{"compound": "Ag₃Pt", "space_group": "R3̄m, no. 166", "method": "r2SCAN", "bare Drude plasma energy [eV]": 7.35, "smallest principal Drude plasma energy ħω_p [eV]": 6.11, "plasmonic quality factor −ε_1/ε_2 at 633 nm": 1.5, "solar absorptance at zero transmittance [%]": 24, "daylight transmittance of a 10 nm film [%]": 42, "hyperbolic bandwidth [eV]": 0.00}